Crystal & Space group & Case & Theory & Remark & Result \\
\hline
YZn$_{5}$ & F$\bar{4}$3m & - & PBEsol & - & density of states within about 0.2 eV of the Fermi energy 0.378 states/eV per atom \\
HgSn4SeTe4 & I4mm & - & optB88-vdW & - & calculated band gap E$_{g}$ 0.00 eV \\
CsRbK$_{2}$Se$_{2}$ & P4mm & - & PBEsol & - & harmonic average of the effective mass of holes over crystal directions 1.464 m_0; VRH shear modulus G 6.56 GPa; Young's modulus (Voigt–Reuss–Hill average) 17.30 GPa; elastic modulus C$_{11}$ 26.84 GPa; elastic modulus C$_{12}$ 5.49 GPa \\
K$_{2}$CuAuO$_{4}$ & Amm2 & - & HSE06 & - & softest optical mode frequency at q = 0 (negative if unstable) 82.49 1/cm \\
ordered Cd$_{0.75}$Hg$_{0.25}$S & R3m & - & PBEsol & - & calculated E$_{g}$^dir 0.440 eV \\
BaMgAl$_{2}$Si & Imm2 & - & PBEsol & - & formation energy -0.28 eV atom⁻¹ \\
ordered Mg$_{0.5}$Zn$_{0.5}$S & P$\bar{4}$m2 & +2% biaxial strain in the (001) plane, other dimensions held & DD-r²SCANH & - & calculated band gap E$_{g}$ 4.27 eV \\
BaSrCl$_{2}$Br$_{2}$ & P4mm & - & HSE06 & doubtful: it includes the strain energy of another functional's geometry & ΔH$_{mix}$ relative to SrClBr (P4/nmm) and BaClBr (P4/nmm) 6.724 meV/atom \\
Ga$_{3}$AlNAs$_{3}$ & Pmm2 & - & MACE-MPA-0 (machine-learned potential) & without LO-TO splitting & highest optical phonon frequency at Γ 423 1/cm \\
KY$_{2}$BiO$_{6}$ & R3 & at 8 GPa & HSE06 & - & calculated E$_{g}$^dir 3.478 eV \\
Sc2AlN3 & Immm & +2.4% uniaxial strain along [010] & PBEsol & - & calculated band gap E$_{g}$ 0.49 eV \\
Sc3Zr2TiCo6 & Cmmm & - & TM & - & density of states within about 0.4 eV of the Fermi energy 0.487 states/eV per atom; spin polarisation in the vicinity of the Fermi level 49.98 %; maximum local spin moment 0.994 Bohr magnetons \\
CdGaSbSe & R3m & -3% biaxial strain in the (0001) plane, other dimensions held & HSE06 & - & calculated E$_{g}$^dir 0.995 eV; E(ε) − E(0) 22.65 meV/atom; average in-plane normal stress (+ tensile, − compressive) -4.226 GPa \\
C-type Y$_{2}$O$_{3}$ & - & - & LC-ωPBE+SOC & - & softest optical mode frequency at q = 0 (negative if unstable) 114.7 1/cm \\
BSi$_{2}$P & I$\bar{4}$2d & +1.2% uniaxial strain along [100] & HSE06 & - & calculated band gap E$_{g}$ 0.97 eV \\
CsGaH$_{2}$ & Cmcm & - & PBEsol & - & transverse sound velocity v$_{t}$ of the polycrystalline aggregate 1.355 km/s; Debye temperature from elastic constants 162.9 K \\